## SnGe (P63/mmc)
DFT-LDA results
formation energy from the elements: 0.16 eV/atom

## cubic In$_2$ZnS$_4$ (Fd-3m)
GGA-PBEsol results
formation energy from the elements: -0.67 eV/atom

## cubic Ru$_3$Ir (Pm-3m)
r²SCAN results
formation energy from the elements: 0.02 eV/atom

## Hf3V2Ga6 (Pmmn)
GGA-PBE results
formation energy from the elements: -0.41 eV/atom